Calculated properties

| compound | system | method | remark | E_onset(with defect) − E_onset(without defect) for the same atom's O K-edge absorption [eV] | O K-edge NEXAFS centroid shift referenced to the same atom without the defect [eV] |
|---|---|---|---|---|---|
| InGaZnO4 in a low-density amorphous state at 5.53 g/cm³ | O atom (of a hydroxyl; neighbours Zn at 2.05 Å (which has 5 O), In at 2.22 Å (6 O), In at 2.25 Å (6 O); H at 0.967 Å; 0.97 Å from the defect) at interstitial H (charge +1; as a hydroxyl; nearest metals Zn at 2.6 Å, In at 2.7 Å, In at 2.8 Å, Ga at 3.2 Å and Ga at 3.2 Å) | LAK with a full core hole on r²SCAN geometries | such values missed their lab check; a learned potential made the glass; includes a lasting rearrangement of the glass | 1.77 | 0.77 |
| a-In–Ga–Zn–O with cation ratio In:Ga:Zn = 1:3:2 | O atom (neighbours Ga at 1.92 Å (which has 4 O), Ga at 1.97 Å (4 O), In at 2.18 Å (5 O); 2.51 Å from the defect) at an O vacancy (charge +2; the missing O was bonded to 1 In and 2 Ga; nearest metals Ga at 2.3 Å, In at 2.3 Å, Ga at 2.8 Å, Ga at 3.2 Å and Ga at 3.2 Å) | r²SCAN with a full core hole | such values missed their lab check; a learned potential made the glass | -0.47 | -0.11 |
| amorphous Ga-Zn-O with Ga:Zn = 2:1 | O atom (neighbours Ga at 1.84 Å (which has 4 O), Ga at 1.88 Å (3 O), Zn at 1.94 Å (4 O); 2.94 Å from the defect) at an O vacancy (charge 0; the missing O was bonded to 3 Ga; nearest metals Ga at 1.4 Å, Ga at 1.9 Å, Ga at 2.7 Å, Zn at 3.2 Å and Ga at 3.5 Å) | r²SCAN with half a core hole | such values missed their lab check; a learned potential made the glass | -0.38 | -0.07 |
| amorphous In-Ga-Zn oxide (In:Ga:Zn = 10:1:1) | O atom (neighbours Ga at 1.88 Å (which has 5 O), Zn at 1.93 Å (4 O), In at 2.13 Å (5 O); 1.88 Å from the defect) at an O vacancy (charge +2; the missing O was bonded to 2 In and 1 Zn; nearest metals Zn at 2.2 Å, In at 2.3 Å, In at 2.9 Å, Ga at 3.0 Å and In at 3.6 Å) | LAK with a full core hole on r²SCAN geometries | such values missed their lab check; a learned potential made the glass | 0.04 | 0.22 |
| amorphous In-Ga-Zn oxide (In:Ga:Zn = 1:3:6) | O atom (neighbours Ga at 1.84 Å (which has 4 O), Zn at 1.84 Å (3 O), Ga at 1.87 Å (4 O); 3.2 Å from the defect) at an O vacancy (charge +2; the missing O was bonded to 2 Ga and 1 Zn; nearest metals Ga at 1.8 Å, Zn at 1.9 Å, Ga at 2.7 Å, In at 3.1 Å and Zn at 3.1 Å) | r²SCAN with a full core hole | such values missed their lab check; a learned potential made the glass | -0.05 | 0.16 |
| amorphous In-Ga-O with In:Ga = 2:1 | O atom (neighbours Ga at 1.87 Å (which has 4 O), Ga at 1.91 Å (4 O), In at 2.33 Å (6 O), In at 2.37 Å (7 O); 3.96 Å from the defect) at an O vacancy (charge 0; the missing O was bonded to 3 In and 1 Ga; nearest metals In at 2.0 Å, In at 2.1 Å, In at 2.1 Å, Ga at 2.3 Å and Ga at 4.0 Å) | r²SCAN with a full core hole | such values missed their lab check; a learned potential made the glass; it may ionize in a larger cell | 0.48 | 0.19 |
| amorphous Ga2O3 | O atom (neighbours Ga at 1.86 Å (which has 5 O), Ga at 1.88 Å (4 O), Ga at 2.01 Å (4 O); 2.1 Å from the defect) at an O vacancy (charge +2; the missing O was bonded to 3 Ga; nearest metals Ga at 1.9 Å, Ga at 2.2 Å, Ga at 2.9 Å, Ga at 3.0 Å and Ga at 3.2 Å) | r²SCAN with half a core hole | such values missed their lab check; a learned potential made the glass; includes a lasting rearrangement of the glass | 0.25 | -0.10 |
| a-In–Ga–Zn–O with cation ratio In:Ga:Zn = 3:1:1 | O atom (neighbours In at 2.08 Å (which has 4 O), In at 2.26 Å (4 O), In at 2.26 Å (6 O); 2.29 Å from the defect) at an O vacancy (charge 0; the missing O was bonded to 4 In; nearest metals In at 1.8 Å, In at 1.9 Å, In at 2.3 Å, In at 2.8 Å and Zn at 3.8 Å) | r²SCAN with half a core hole | such values missed their lab check; a learned potential made the glass; the structure isn't a minimum in HSE06; includes a lasting rearrangement of the glass | -0.90 | -0.62 |
| amorphous In-Ga-O with In:Ga = 1:1 | O atom (of a hydroxyl; neighbours Ga at 1.89 Å (which has 4 O), In at 2.16 Å (5 O), In at 2.61 Å (6 O); H at 1.040 Å; 1.04 Å from the defect) at interstitial H (charge +1; as a hydroxyl; nearest metals Ga at 2.4 Å, Ga at 2.7 Å, In at 2.8 Å, In at 2.8 Å and In at 2.8 Å) | LAK with a full core hole on r²SCAN geometries | such values missed their lab check; a learned potential made the glass | 1.76 | 1.27 |
| amorphous In-Ga-Zn oxide (In:Ga:Zn = 5:1:3) | O atom (of a hydroxyl; neighbours In at 2.18 Å (which has 5 O), In at 2.20 Å (6 O), Zn at 2.38 Å (5 O); H at 0.998 Å; 1.0 Å from the defect) at interstitial H (charge +1; as a hydroxyl; nearest metals Zn at 2.4 Å, Ga at 2.4 Å, In at 2.4 Å, In at 2.5 Å and Zn at 2.6 Å) | LAK with a full core hole on r²SCAN geometries | such values missed their lab check; a learned potential made the glass | 2.07 | 0.98 |
| amorphous Ga-Zn-O with Ga:Zn = 5:1 | O atom (neighbours Ga at 1.89 Å (which has 4 O), Ga at 1.93 Å (4 O), Ga at 1.94 Å (4 O); 2.22 Å from the defect) at an O vacancy (charge +2; the missing O was bonded to 3 Ga; nearest metals Ga at 2.2 Å, Ga at 2.3 Å, Ga at 2.4 Å, Ga at 2.9 Å and Ga at 3.3 Å) | r²SCAN with a full core hole | such values missed their lab check; a learned potential made the glass | 0.33 | -0.47 |
| a-In–Ga–Zn–O with cation ratio In:Ga:Zn = 2:1:3 | O atom (neighbours Zn at 1.91 Å (which has 4 O), Ga at 1.91 Å (4 O), Zn at 1.96 Å (4 O), In at 2.26 Å (6 O); 2.78 Å from the defect) at an O vacancy (charge 0; the missing O was bonded to 2 In and 1 Zn; nearest metals In at 2.0 Å, Zn at 2.3 Å, In at 2.6 Å, Zn at 2.6 Å and In at 3.0 Å) | r²SCAN with a full core hole | such values missed their lab check; a learned potential made the glass; it may ionize in a larger cell | -0.32 | -0.12 |
| amorphous In-Ga-Zn oxide (In:Ga:Zn = 3:2:1) | O atom (neighbours Ga at 1.87 Å (which has 4 O), Zn at 1.95 Å (4 O), In at 2.07 Å (4 O); 3.2 Å from the defect) at an O vacancy (charge +2; the missing O was bonded to 1 In and 2 Ga; nearest metals In at 1.9 Å, Ga at 2.2 Å, Ga at 2.7 Å, Ga at 3.4 Å and Ga at 3.5 Å) | r²SCAN with a full core hole | such values missed their lab check; a learned potential made the glass; includes a lasting rearrangement of the glass | 0.84 | -0.38 |
| amorphous In-Zn oxide (In:Zn = 5:1) | O atom (of a hydroxyl; neighbours In at 2.22 Å (which has 5 O), In at 2.26 Å (5 O), In at 2.27 Å (6 O); H at 1.002 Å; 1.0 Å from the defect) at interstitial H (charge +1; as a hydroxyl; nearest metals In at 2.5 Å, In at 2.6 Å, In at 2.7 Å, In at 2.8 Å and Zn at 2.9 Å) | r²SCAN with a full core hole | such values missed their lab check; a learned potential made the glass | 1.55 | 1.33 |
| amorphous In2O3 | O atom (of a hydroxyl; neighbours In at 2.19 Å (which has 6 O), In at 2.32 Å (6 O), In at 2.43 Å (7 O); H at 0.976 Å; 0.98 Å from the defect) at interstitial H (charge +1; as a hydroxyl; nearest metals In at 2.4 Å, In at 2.7 Å, In at 2.7 Å, In at 2.8 Å and In at 2.8 Å) | LAK with a full core hole on r²SCAN geometries | such values missed their lab check; a learned potential made the glass | 2.09 | 1.12 |
| amorphous Ga-Zn oxide (Ga:Zn = 1:2) | O atom (of a hydroxyl; neighbours Zn at 2.04 Å (which has 4 O), Zn at 2.05 Å (4 O), Zn at 2.12 Å (4 O); H at 0.979 Å; 0.98 Å from the defect) at interstitial H (charge +1; as a hydroxyl; nearest metals Zn at 2.3 Å, Zn at 2.4 Å, Ga at 2.5 Å, Zn at 2.5 Å and Zn at 2.5 Å) | LAK with a full core hole on r²SCAN geometries | such values missed their lab check; a learned potential made the glass | 2.36 | 0.78 |